{"formula": "orthorhombic ordered Sc0.25Ga0.25Al0.5N", "sg": "Cmmm", "case": "+1% biaxial strain in the (100) plane", "xc": "r²SCAN", "cell parameter a [Å]": 5.932, "b-axis lattice constant [Å]": 8.508, "length of lattice vector c [Å]": 3.032, "ρ_calc [g/cm^3]": 4.876, "mean nearest-neighbor separation [Å]": 2.103, "minimum first-shell coordination distance d_min of Al [Å]": 2.121}